Computed values

Task: estimate the HSE result for the Zn-H pair (Zn_Al–Hᵢ) in α-aluminum(III) oxide (charge -1, spin 1/2, about C3 symmetry, nucleus: Al with 6 O at 1.88 to 1.97 Å and 1 H at 1.95 Å, 1.95 Å from the atom with the most spin) (remark: this charge is never the stable one; the isotropic part lacks core polarization).
Answer: isotropic ²⁷Al HFCC -25.8 MHz and axial part b of the aluminum-27 hyperfine interaction (A∥ = A_iso + 2b) 2.50 MHz

Task: estimate the HSE result for Cr incorporated on the Al sublattice (Cr_Al) in wurtzite aluminium nitride [P6₃mc] (charge -1, spin 2, about C3v symmetry, nucleus: Al with 4 N at 1.88 to 1.90 Å, 5.36 Å from the atom with the most spin, mean of 6 alike) (remark: the isotropic part lacks core polarization).
Answer: isotropic ²⁷Al HFCC 0.29 MHz and axial part b of the aluminum-27 hyperfine interaction (A∥ = A_iso + 2b) 0.14 MHz

Q: What does DD-PBE0 on HSE06 geometries give for the Al-Mn pair (Al_Ga–Mn_Ga) in hexagonal gallium mononitride (charge -1, spin 5/2, about C1 symmetry, nucleus: Al with 4 N at 1.85 to 1.91 Å, part of the defect, 3.18 Å from the atom with the most spin) (remark: the isotropic part lacks core polarization)?
A: The isotropic ²⁷Al HFCC is 2.61 MHz and the axial part b of the aluminum-27 hyperfine interaction (A∥ = A_iso + 2b) is 0.56 MHz.

Task: estimate the HSE result for the Al-Al pair (Al_Si–Al_Si) in sinoite (disilicon dinitride oxide) (charge -1, spin 1/2, about C1 symmetry, nucleus: Al with 1 O at 1.70 Å and 3 N at 1.81 to 1.88 Å, part of the defect, 1.88 Å from the atom with the most spin) (remark: the isotropic part lacks core polarization).
Answer: isotropic ²⁷Al HFCC -23.7 MHz and axial part b of the aluminum-27 hyperfine interaction (A∥ = A_iso + 2b) 0.80 MHz